First-principles data

Compound, Symmetry, System, observed, Method, Remark, Result
As1 Cl1 Te1, P6₃mc, -, -, rVV10, -, lowest optical phonon frequency at Γ (imaginary shown as negative) 27.06 cm⁻¹
Ga1 In1 Li2 Se4, I4̄, -, -, r²SCAN, -, lowest optical phonon frequency at Γ (imaginary shown as negative) 69.70 cm⁻¹; average ε_∞ 5.338; mean long-wavelength refractive index 2.311; birefringence n_∥ − n_⊥ relative to the optic axis 0.082
W2TiMoSe8, P3m1, -, -, OFR2, doubtful: it includes the strain energy of another functional's geometry, formation energy per atom -0.75 eV/atom
rocksalt zinc oxide, -, [001] axis strained uniaxially by +0.75%, "unstrained ZnO (adamantine, P63mc): electron mobility = 200 cm²/(V s) (300 K, Hall mobility)", PBEsol on HSE06 bands + spin-orbit coupling, -, orientation-averaged electron mobility at 300 K 392.9 cm2/V·s; electron mobility μ_e in the loading direction at T = 300 K 387.4 cm2/V·s; average electron mobility perpendicular to the stress at 300 K 395.6 cm2/V·s
Mo1 Re1 S3 Te1, P3m1, -, -, LDA, -, mean density of states in a window of roughly ±0.2 eV centred on E_F 0.348 states/eV per atom
Y2TiAlC, P4/mmm, -, -, PBEsol, doubtful: the cell and its end members may not have kept one structure, mixing energy relative to Y₃AlC and Ti₃AlC in the Pm3̄m structure 92.47 meV/atom
Pb1 Te2, Pa3̄, -, -, r²SCAN, -, average volume per atom 38.7 Å³ per atom
LiCuHgSnS4, I-4, -, -, PBEsol, -, bulk modulus K 54 GPa
Ca2 Ga1 La1 N1, P4/mmm, -, -, MS0, -, calculated E_g 0.00 eV
Cu2 Fe1 Pd1, P4mm, [100] axis strained uniaxially by -2%, -, r²SCAN, -, lowest optical phonon frequency at Γ (imaginary shown as negative) 112.7 cm⁻¹
Ru2TiAl3, Amm2, -, -, r²SCAN, -, mean density of states in a window of roughly ±0.4 eV centred on E_F 0.540 states/eV per atom; frequency of the highest optical mode at Γ in the computed cell 409.1 cm⁻¹; mixing energy relative to RuAl₂ and RuTi₂ in the I4/mmm structure 38.84 meV/atom
P6 Si5 Sn1, Cm, -, -, RPA@r2SCAN, -, mixing energy relative to SnP and SiP in the R3m structure 24.33 meV/atom